First-principles data

With DFT (PBEsol), we obtain for the (001) Ga4Ag2Sc3 surface in C2/m (21.8 Å film) a WF of 4.12 eV.
Calculations on Ga2Ni4TiSc in P-6m2 with r2SCAN meta-GGA yield a density of states N(E) averaged over approximately EF ± 0.4 eV of 0.650 states/eV per atom.